DFT results

Within ωB97M-V/SMD//B3LYP-D4, the attack of aqueous HF2⁻, accompanied by NH4⁺, that breaks the Ge–Ge bond of the Ge cluster model GeH2(GeH3)-GeH3 (reactants plus 3 explicit H2O, preformed etchant complex conc. 1 M, direct non-adduct route) (remark: this method missed its lab check; ωB97M-V's barriers for Ge and SiGe are far above those from measured etch rates) is found to have a gas-phase electronic contribution to the activation free energy at 25 °C of 137.9 kJ mol⁻¹, a continuum solvation component of the Gibbs free energy barrier at 25 °C of -41.9 kJ mol⁻¹, a ΔZPE term of the free-energy barrier ΔG‡ at 25 °C of 4.5 kJ mol⁻¹, a thermal correction to ΔH‡ at 25 °C (ZPE not included) of 2.1 kJ mol⁻¹ and a -TΔS term in the Gibbs free energy barrier at 25 °C of 48.6 kJ mol⁻¹.
Within PBE0-D3(BJ)//ωB97X-D3(BJ), the gas-phase dissociative ionization e⁻ + Ta(iPr)Cl4 → Ta(iPr)Cl3⁺ (rearranged) + Cl + 2 e⁻ (remark: not checked against measurements) is found to have a thermodynamic energy threshold E_thr at 0 K of 10.34 eV.
Tetrakis(dimethylamido)molybdenum adsorbed on a full inhibitor layer of acetic acid (bound by AcOH → C2H3O2* + ½ H2; 7.4 per nm²) on clean (110) facet of W (1.48 nm² supercell) was studied in r2SCAN+rVV10 (remark: not checked against measurements), where its molecular adsorption energy (negative if bound) equals -0.55 eV.
layered hexagonal phase of AlN with an erbium cation fraction of 25%, constrained to stay flat (zero pressure, one Al36Er12N48 SQS) was studied in PBEsol (remark: not checked against measurements), where its unit-cell parameter a equals 3.456 Å and its c-axis lattice parameter equals 4.426 Å.
The C_In defect in zinc-blende indium phosphide was studied in DD-RSH-CAM (remark: this method missed its lab check on levels), where its E_ZPL (hole capture, initial charge 0) equals 1.07 eV.
gaseous TaCl5(AsH3) (name: (arsine)pentachlorotantalum) was studied in ωB97M-V//ωB97X-D3(BJ), where its Ta 5d contribution to the orbital occupied by the extra electron at the optimized anion geometry equals 67 %, its Cl 3p contribution to the orbital occupied by the extra electron at the optimized anion geometry equals 25 %, its residual weight of the relaxed anion's extra-electron orbital after projecting out the occupied free-atom shells equals 6 % and its root-mean-square (RMS) radius of the orbital occupied by the extra electron in the geometry-optimized anion equals 1.8 Å.
Within harmonic transition-state theory on optB88-vdW//rev-vdW-DF2, hydrogen abstraction from CH3OH* by acac*, yielding CH3O* and Hacac*, on Mo(110) (Hacac: acetylacetone (enol), acac: acetylacetonate) (remark: the same calculation in rev-vdW-DF2 missed its lab check on barriers; a lower minimum lies just before the saddle) is found to have a base-10 logarithm of the per-site forward rate constant in s⁻¹ at 200 °C and unit coverages of 10.5, a base-10 logarithm of the per-site forward rate constant in s⁻¹ at 300 °C and unit coverages of 10.7 and a base-10 logarithm of the per-site forward rate constant in s⁻¹ at 400 °C and unit coverages of 10.7.
P21/c-phase ZrO2 with 6.25% of cation sites Ga, 6.25% of cation sites Sc and 3.12% of O sites vacant to compensate charge (zero pressure, one Zr28Ga2Sc2O62 SQS) was studied in r2SCAN+rVV10, where its mean Born dynamical charge of Ga equals 3.41 e, its mean Born dynamical charge of Zr equals 5.23 e, its mean Born dynamical charge of Sc equals 3.99 e and its mean Born dynamical charge of O equals -2.60 e.
the gas-phase abstraction pathway from SiCl(CH3)3 + H to Si(CH3)3 + HCl was studied in transition-state theory with Eckart tunneling on CCSD(T)//ωB97X-D3(BJ) (remark: this method's rates of abstraction were about tenfold off measurements), where its log10 of the bimolecular rate constant in cm³/(molecule·s) at 100 °C (high-pressure limit) equals -23.1, its log10 of the bimolecular rate constant in cm³/(molecule·s) at 200 °C (high-pressure limit) equals -20.5, its log10 of the bimolecular rate constant in cm³/(molecule·s) at 300 °C (high-pressure limit) equals -18.7 and its log10 of the bimolecular rate constant in cm³/(molecule·s) at 400 °C (high-pressure limit) equals -17.5.
ZrO2:B (Pca2₁, 12.5% cation-site substitution, 3.12% of O sites vacant for charge balance) (cell relaxed to zero stress, single Zr28B4O62 SQS, all units switched together via the tetragonal structure) was studied in r2SCAN+rVV10 (remark: not checked against measurements; the polar phase is strongly distorted; the tetragonal structure is distorted), where its E_reversed − E_initial (dopants fixed in place) equals 19.6 meV per formula unit and its spontaneous polarization Ps (half the switched charge along c) equals 39.7 μC cm⁻².
the gas-phase dissociative ionization e⁻ + SiBr(OMe)2 → SiBr(OMe)⁺ + OCH3 + 2 e⁻ was studied in r2SCAN-D4//ωB97X-D3(BJ) (remark: not checked against measurements), where its thermodynamic energy threshold E_thr at 0 K equals 11.65 eV.
Within DD-PBE0, N_O in amorphous In-Ga-Zn-O (In:Ga:Zn = 2:1:1) (site: O, original bonds: O–Ga 1.86 Å, O–Ga 1.90 Å, O–In 2.05 Å) (remark: a learned potential made the glass; not checked against measurements, and a related check on crystals missed; one site in one model) is found to have an O vacancy filling energy relative to ½N2 (q = 0 empty, q = -1 filled, EF at the CBM, negative if exothermic) of 0.41 eV and an O vacancy filling energy relative to ½N2 (q = +2 empty, q = -1 filled, EF at the CBM, negative if exothermic) of -0.30 eV.
the reaction Co(EtCp)2(g) + AlI3(g) + 5 H2(g) → CoAl(s) + 7 C2H4(g) + 3/2 I2(g) was studied in ωB97M(2) with measured sublimation enthalpies and rev-vdW-DF2's formation energy of the solid (remark: the same calculation in ωB97M-V missed its lab check), where its enthalpy of reaction at 298 K equals 5.32 eV.
Within ωB97X-D3(BJ), gaseous SiFClBr2⁺ (doublet, cation of: dibromochlorofluorosilane) is found to have a zero-point vibrational energy (ZPVE) of 0.206 eV, an ω_min (harmonic) of 109 cm^-1 and a highest harmonic vibrational frequency of 1018 cm^-1.
A Ga atom (neighbours O at 1.84, 1.87 and 1.87 Å; H at 1.57 Å; nearest metal In at 3.01 Å; 1.57 Å from the defect) at an O vacancy holding one H (charge +1; as H on metal; the missing O was bonded to 2 Ga and 1 Zn; nearest metals Ga at 1.8 Å, Zn at 2.1 Å, Ga at 2.3 Å, Zn at 2.9 Å and In at 3.2 Å) in a-In–Ga–Zn–O with cation ratio In:Ga:Zn = 2:1:2 was studied in HSE06 on r2SCAN geometries (remark: such values missed their lab check; a learned potential made the glass; the sign means little, as η is near 1), where its gallium-71 quadrupolar coupling C_Q equals 13.1 MHz and its asymmetry ηQ of the quadrupole coupling tensor equals 0.95.
A Ga atom (bonded to 4 O at 1.83 to 1.97 Å) in a-In–Ga–Zn–O with cation ratio In:Ga:Zn = 1:1:2 (pristine structure from quench run 5) was studied in HSE06 on r2SCAN geometries (remark: such values missed their lab check; a learned potential made the glass), where its gallium-71 quadrupolar coupling C_Q equals 15.7 MHz.